CuZnInSe3 (Cm) by DFT-PBEsol -> average distance from the Cu site to its 4 nearest neighbors 2.395 Å
CuAl2S3I (Cm) by DFT-HSE06 -> average distance from the Cu site to its 4 nearest neighbors 2.425 Å
AgCuInTe3 (Cm) by DFT-r2SCAN -> average distance from the Cu site to its 4 nearest neighbors 2.561 Å
CuTaF6 (C2/m) by r²SCAN+rVV10 -> average distance from the Cu site to its 4 nearest neighbors 2.099 Å
Sn2GeCuSe4 (Pm) by r²SCAN+rVV10 -> average distance from the Cu site to its 4 nearest neighbors 2.401 Å